Q: What does DFT (PBEsol) give for the band of the bend of OH bonded to Si (mixed with the Si-O stretch of OH bonded to Si; motion of the slab's own bonds; one mode per cell) at the reacting site before the step O-H* + Hf(MeCp)2Me(OMe) → O-Hf(MeCp)Me(OMe)* + MeCpH on α-cristobalite SiO₂(101) surface with 4.9 single silanol groups per nm² (supercell cross-section 1.6 nm²) (remark: not checked against measurements; rough, from few k-points)?
A: The IR intensity per cell summed over both in-plane directions is 110 km/mol.